| compound | system | method | result |
|---|---|---|---|
| the first intermediate in the aqueous cleavage of the Sn-O bond of Sn(OH)3-OZn(OH)(H2O)2 (a cluster model of an oxide of In, Ga, Zn or Sn, such as IGZO or ITO) by HF with H3O⁺ | 3 further explicit waters, etchant at 1 mol/L, its parts already together, a path on which the metal first binds the new group; at this point: with the bond whole and a new group other than water on the metal | ωB97M-V/SMD//B3LYP-D4 | Wiberg bond order between the central Sn and the leaving O 0.43; q_IAO(central Sn) 1.99 e; charge of the departing O atom in the intrinsic atomic orbital basis -0.95 e; Sn-F WBO (newly formed bond) 0.47 |
| second transition state in the aqueous cleavage of the Sn-O bond of Sn(OH)3-OZn(OH)(H2O)2 (a cluster model of an oxide of In, Ga, Zn or Sn, such as IGZO or ITO) by HCl | 3 further explicit waters, etchant at 1 mol/L, its parts already together, a path on which the metal first binds the new group; at this point: Sn-O breaks | ωB97M-V/SMD//B3LYP-D4 | Wiberg bond order between the central Sn and the leaving O 0.08; q_IAO(central Sn) 1.83 e; charge of the departing O atom in the intrinsic atomic orbital basis -1.10 e |
| the second intermediate in the aqueous cleavage of the Sn-O bond of Sn(OH)2F-OSn(OH)3 (a cluster model of SnO2) by HF with H3O⁺ | 3 further explicit waters, etchant at 1 mol/L, its parts already together, a path on which the metal first binds the new group; at this point: with the bond whole and a new group other than water on the metal | ωB97M-V/SMD//B3LYP-D4 | Wiberg bond order between the central Sn and the leaving O 0.22; q_IAO(central Sn) 2.06 e; charge of the departing O atom in the intrinsic atomic orbital basis -0.69 e |
| first transition state of Sn-O bond breaking in the wet etching of SnO₂ by aqueous HF₂⁻ (cluster model Sn(OH)₃-OSn(OH)₃) | 1 further explicit water, etchant at 1 mol/L, a path on which the metal first binds the new group; at this point: Sn-F forms | ωB97M-V/SMD//B3LYP-D4 | Wiberg bond order between the central Sn and the leaving O 0.69; q_IAO(central Sn) 1.98 e; charge of the departing O atom in the intrinsic atomic orbital basis -1.04 e; Wiberg bond order of the Sn–F bond being formed 0.05 |
| first transition state for Sn-O bond cleavage by F⁻ in the SnO₂ cluster model Sn(OH)₃-OSn(OH)₃ in water | 6 further explicit waters, etchant at 1 mol/L, a path on which the metal first binds the new group; at this point: Sn-F forms and H transfer | ωB97M-V/SMD//B3LYP-D4 | Wiberg bond order between the central Sn and the leaving O 0.45; q_IAO(central Sn) 1.97 e; charge of the departing O atom in the intrinsic atomic orbital basis -0.86 e; Wiberg bond order of the Sn–F bond being formed 0.07 |
| the second transition state in the aqueous cleavage of the Sn-O bond of Sn(OH)3-OSi(OH)3 (a cluster model of a silicate of Sn) by HF with H3O⁺ | 3 further explicit waters, etchant at 1 mol/L, its parts already together, a path on which the metal first binds the new group; at this point: 2 H transfers | ωB97M-V/SMD//B3LYP-D4 | Wiberg bond order between the central Sn and the leaving O 0.40; q_IAO(central Sn) 2.03 e; charge of the departing O atom in the intrinsic atomic orbital basis -0.94 e |
| the third intermediate in the aqueous cleavage of the Sn-O bond of Sn(OH)3-OSn(OH)3 (a cluster model of SnO2) by oxalic acid | 3 further explicit waters, etchant at 1 mol/L, a path on which the metal first binds the new group; at this point: with the bond whole and a new group other than water on the metal | ωB97M-V/SMD//B3LYP-D4 | Wiberg bond order between the central Sn and the leaving O 0.38; q_IAO(central Sn) 1.97 e; charge of the departing O atom in the intrinsic atomic orbital basis -0.84 e |
| first transition state in the aqueous cleavage of the Sn-O bond of Sn(CH3)(OH)2-OSn(OH)2CH3 (a cluster model of a tin-oxo resist) by NH3 | 3 further explicit waters, etchant at 1 mol/L, a path on which the metal first binds the new group; at this point: Sn-N forms | ωB97M-V/SMD//B3LYP-D4 | Wiberg bond order between the central Sn and the leaving O 0.69; q_IAO(central Sn) 1.83 e; charge of the departing O atom in the intrinsic atomic orbital basis -1.04 e; Wiberg bond order of the Sn–N bond being formed 0.07 |